DFT results

According to HSE06 on r²SCAN geometries, a metal with a share of the trapped electrons at an O vacancy (charge 0) in amorphous In-Ga-Zn oxide (In:Ga:Zn = 2:1:1) (remark: such values missed their lab check, which had only other elements; a learned potential made the glass; some sites may ionize in a larger cell; some sites include a lasting rearrangement of the glass) has an absolute value of C_Q(¹¹⁵In), averaged over 29 In-occupied sites of 248 MHz, a ¹¹⁵In C_Q magnitude (min. of 29 In sites) of 136 MHz, an upper end of the range of ¹¹⁵In C_Q magnitudes at 29 indium sites of 433 MHz, a 1σ spread in the magnitude of C_Q(¹¹⁵In) across 29 In sites of 79 MHz, a ¹¹⁵In NMR quadrupolar coupling magnitude abs(C_Q), averaged over the 5 sites with 3 In–O bonds each of 287 MHz and a ¹¹⁵In NMR quadrupolar coupling magnitude abs(C_Q), averaged over the 16 sites with 4 In–O bonds each of 244 MHz.
According to a collision-limit estimate on r²SCAN-D4//PBE0-D3(BJ), the gas-phase reaction TiF2Cl2 → TiF2Cl + Cl (remark: not checked against measurements) has a log10 of the upper limit to the high-pressure-limit rate constant (s⁻¹) at 200 °C of -28.8, a log10 of the upper limit to the high-pressure-limit rate constant (s⁻¹) at 300 °C of -20.8 and a log10 of the upper limit to the high-pressure-limit rate constant (s⁻¹) at 400 °C of -15.2.